Simulation summary

According to PBEsol, the mullite-type Bi2Al4O9(001) surface has a surface energy of 0.84 J/m2.

According to r²SCAN+rVV10, the NaBi15O8F32(001) surface [P1] (remark: may be polar) has a surface energy of 0.47 J/m2.

According to r²SCAN, the Ba3Ge2Te6(11-20) surface [R-3c] has a surface energy of 0.31 J/m2.

According to r²SCAN+rVV10, the CsCdZn3Ga3Al2Te3Se9(010) surface [P1] (remark: may be polar) has a surface energy of 0.73 J/m2.